Simulation summary

crystal & symmetry & case & theory & phonon thermal conductivity [W/(m·K)] & k$_{L}$ (no isotope scattering) [W/(m·K)] & lattice thermal conductivity at a crystallite size of 100 nm [W/(m·K)] & phononic thermal diffusivity [mm²/s] & C$_{V}$ [MJ/(m³ K)] & anharmonic phonon linewidth as a percentage of phonon frequency (weighted by heat capacity) \\
\hline
BiGaTeO$_{6}$ & P312, No. 149 & T/K = 300 & r2SCAN & 5.6 & 5.6 & 4.0 & 2.3 & 2.44 & 1.6 \\